Simulation summary

TiWSr₂O₆ in C2/m, monoclinic, -0.8% uniaxial strain parallel to [100] by GGA-PBEsol => N(E) within ~0.2 eV of E_F 0.274 states/eV per atom, E_strained − E_unstrained 0.576 meV atom⁻¹, σ (uniaxial, tension positive) -1.885 GPa
Co₃Fe in I4/mmm, tetragonal by GGA-PBEsol => N(E) within ~0.2 eV of E_F 1.086 states/eV per atom, mean Fermi velocity ⟨v_F⟩ 3.049 10⁵ m/s, DOS spin polarization near E_F -56.12 %, isotropic shear modulus μ (Hill approximation) 99.72 GPa, Hill-averaged Young's modulus 261.4 GPa, elastic stiffness coefficient c11 300.9 GPa